formula; symmetry; system; functional; remark; p-projected spin magnetization within the atom's PAW sphere [electrons]
alpha-GaN; -; nitrogen-iron pair (N(i)–Fe(Ga)), charge +2, spin 2, about C1 symmetry, nucleus: N with 1 N at 1.18 Å, 1 Fe at 1.96 Å and 1 Ga at 2.00 Å, part of the defect, 1.96 Å from the atom with the most spin; hybrid DFT (HSE06); may be spin-contaminated; -0.123
Si2N2O; Cmc21; B on Si's site next to N on O's site, charge +1, spin 1/2, about C1 symmetry, nucleus: N with 1 N at 1.53 Å and 1 Si at 1.75 Å, part of the defect and with the most spin; hybrid DFT (HSE06); -; 0.560
alpha-quartz SiO2; No. 154; copper-germanium pair (Cu(i)–Ge(Si)), charge 0, spin 1/2, about C1 symmetry, nucleus: O with 1 Si at 1.60 Å and 1 Ge at 1.76 Å, 3.75 Å from the atom with the most spin; hybrid DFT (HSE06); this charge is never the stable one; 0.015
cubic In2O3; -; magnesium-hafnium pair (Mg(In)–Hf(In)), charge +1, spin 1/2, on the In site with 6 O at a mean 2.18 Å and the In site with 6 O at a mean 2.19 Å, about C1 symmetry, nucleus: O with 4 In at 2.13 to 2.32 Å, 2.66 Å from the atom with the most spin; hybrid DFT (HSE06); -; 0.107
monoclinic HfO2; P21/c; Sc on Hf's site next to Si on Hf's site, charge -2, spin 1/2, about C1 symmetry, nucleus: O with 1 Si at 1.68 Å and 2 Hf at 2.11 to 2.19 Å, 1.68 Å from the atom with the most spin; hybrid DFT (HSE06); -; 0.036
HfZrO4; No. 7; yttrium-fluorine pair (Y(Zr)–F(O)), polar orthorhombic phase, Hf and Zr in alternate (001) planes, charge +1, spin 1/2, on the O site with 1 Hf and 2 Zr at a mean 2.11 Å, about C1 symmetry, nucleus: O with 2 Hf at 2.12 to 2.17 Å, 1 Y at 2.37 Å and 1 O at 2.39 Å, with the most spin; hybrid DFT (HSE06); a lower, rearranged state exists; 0.558
monoclinic Ga2O3; -; zinc-carbon pair (Zn(Ga)–C(O)), charge 0, spin 1/2, on the Ga site with 4 O at a mean 1.84 Å and the O site with 3 Ga at a mean 1.87 Å, about C1 symmetry, nucleus: O with 1 Zn at 1.95 Å and 3 Ga at 1.97 to 2.02 Å, 2.92 Å from the atom with the most spin; hybrid DFT (HSE06); -; 0.027
antiferrodistortive SrTiO3; -; nickel atom occupying a titanium lattice site (Ni(Ti)), charge -1, spin 1/2, about C1 symmetry, nucleus: O with 1 Ti at 1.91 Å, 1 Ni at 1.94 Å and 4 Sr at 2.66 to 2.79 Å, 1.94 Å from the atom with the most spin; hybrid DFT (HSE06); some of the distortion may be the host's own; -0.013